DFT results

DFT-r2SCAN predicts that Sc5P4Se (Immm) has an E_f of -1.8 eV/atom.
DFT (LDA) predicts that TiAg8 (I4/mmm) has an E_f of 0.1 eV/atom.
DFT-PBEsol predicts that BaHSI (P63mc) has an E_f of -1.4 eV/atom.
DFT-PBEsol gives Mg7MnO8 (P4/mmm) an E_f of -2.6 eV/atom.
RPA@PBEsol gives FeCo2Pd (P4/mmm) (remark: doubtful: it includes the strain energy of another functional's geometry) an E_f of 0.0 eV/atom.
DFT-HSE06 gives In2Ga2S5Se (C2) (remark: doubtful: the cell isn't fully relaxed) an E_f of -0.6 eV/atom.
HSE06+D3(BJ) gives titanium disulfide (P63/mmc) (remark: doubtful: it includes the strain energy of another functional's geometry) an E_f of -1.4 eV/atom. In experiments on TiS2 (hexagonal, P-3m1), the formation enthalpy is -407.1 kJ/mol, or -1.406 eV/atom (298 K).
PET-MAD-S 1.6+D3(BJ) (machine-learned potential) gives CdZn3Se3Te (Imm2) an E_f of -0.7 eV/atom.